Computed values

perovskite-type SrHfO3 in which zinc replaces 1 of the hafnium atoms and lanthanum replaces 2 of the strontium atoms in 8 formula units, zero-stress geometry in P1, lowest-energy atomic arrangement found, axes chosen so that a_pc ≤ b_pc ≤ c_pc by LDA (remark: the same calculation in PBEsol on the r2SCAN+rVV10 structure missed its lab check) → a-axis high-frequency permittivity ε_∞ 4.54, ε^∞_bb 4.61, optical dielectric constant along the c axis 4.59
perovskite SrZrO3 with 1 Ta for Zr and 1 N for O in 8 formula units, lowest arrangement found, stress-free, space group P1, pseudocubic axes a ≤ b ≤ c by PBEsol on r2SCAN+rVV10 geometries (remark: this method missed its lab check) → a-axis high-frequency permittivity ε_∞ 4.77, ε^∞_bb 4.79, optical dielectric constant along the c axis 5.01
perovskite-type CaTiO3 co-doped on the Ti sublattice with 1 Ga and 1 Ta per 8 formula units, zero-stress geometry in P1, lowest-energy atomic arrangement found, axes chosen so that a_pc ≤ b_pc ≤ c_pc by LDA (remark: the same calculation in PBEsol on the r2SCAN+rVV10 structure missed its lab check) → a-axis high-frequency permittivity ε_∞ 5.80, ε^∞_bb 5.86, optical dielectric constant along the c axis 5.80
perovskite-type LaLuO3, pseudomorphic (110) layer, equibiaxial strain 0%, crystal symmetry P-1, pseudocubic axis convention a ≤ b by PBEsol on r2SCAN+rVV10 geometries (remark: this method missed its lab check) → a-axis high-frequency permittivity ε_∞ 4.72, ε^∞_bb 4.52, optical dielectric constant along the c axis 4.72
perovskite BaTiO3 with 1 La for Ba and 1 K for Ba in 8 formula units, lowest arrangement found, stress-free, space group Cm, pseudocubic axes a ≤ b ≤ c by PBEsol on r2SCAN+rVV10 geometries (remark: this method missed its lab check) → a-axis high-frequency permittivity ε_∞ 6.10, ε^∞_bb 6.10, optical dielectric constant along the c axis 6.04
perovskite BaZrO3 supercell of 8 formula units with 2 Zr replaced by Er and 1 O removed, lowest-energy configuration found, zero stress, Pmm2, pseudocubic axes a ≤ b ≤ c by PBEsol (remark: the same calculation in PBEsol on the r2SCAN+rVV10 structure missed its lab check) → a-axis high-frequency permittivity ε_∞ 4.78, ε^∞_bb 4.71, optical dielectric constant along the c axis 4.78
Zr-doped rock-salt MgO (1 Zr replacing Mg, 1 Mg vacancy, 16 formula units), most favorable arrangement found, cell and ions relaxed, space group I4/mmm, referred to pseudo-cubic axes a ≤ b ≤ c by LDA (remark: the same calculation in PBEsol on the r2SCAN+rVV10 structure missed its lab check) → a-axis high-frequency permittivity ε_∞ 3.30, ε^∞_bb 3.30, optical dielectric constant along the c axis 3.29
perovskite-type CaTiO3 in which bismuth replaces 4 of the calcium atoms and scandium replaces 4 of the titanium atoms in 8 formula units, single SQS, fully relaxed, space group Cc, pseudocubic a ≤ b ≤ c by PBEsol (remark: the same calculation in PBEsol on the r2SCAN+rVV10 structure missed its lab check) → a-axis high-frequency permittivity ε_∞ 5.85, ε^∞_bb 5.85, optical dielectric constant along the c axis 5.82
periodically repeated stack of (001)-oriented TiO2 and HfO2 layers on a common anatase lattice, layering 5/1 (cation planes), σ = 0, SG C2, ideal anatase cell axes ordered a ≤ b by PBEsol (remark: the same calculation in PBEsol on the r2SCAN+rVV10 structure missed its lab check; its symmetry isn't settled) → a-axis high-frequency permittivity ε_∞ 6.36, ε^∞_bb 6.36, optical dielectric constant along the c axis 5.74
perovskite-type CaTiO3/CaHfO3 superlattice with (111) interfaces, alternating slabs of 1 and 1 cation planes, no applied stress, P21/c, pseudocubic basis (a ≤ b ≤ c) by PBEsol (remark: the same calculation in PBEsol on the r2SCAN+rVV10 structure missed its lab check) → a-axis high-frequency permittivity ε_∞ 5.20, ε^∞_bb 5.25, optical dielectric constant along the c axis 5.25